formula  symmetry  case  functional  remark  result
ordered Zr0.8Ti0.2N  R-3m, No. 166  -  r2SCAN meta-GGA  -  lattice constant a 3.203 Å; lattice constant c 39.09 Å
Ti4AlGeC2  P-6m2  -  DFT-LDA  -  lattice constant a 3.026 Å; lattice constant c 13.14 Å
TiCrC2  R-3m  N substituting for C, 1 in 14  DFT (PBE)  doubtful  lattice constant a 2.971 Å; lattice constant c 14.52 Å; mean distance from the doped site to its 6 nearest neighbours 2.139 Å; change in volume per atom 0.550 %
CoCuAl4  P4/mmm  -  DFT (PBEsol)  -  lattice constant a 4.129 Å; lattice constant c 5.354 Å; density 4.191 g/cm³; mean distance to the nearest neighbour 2.444 Å; mean distance from Co to its 10 nearest neighbours 2.483 Å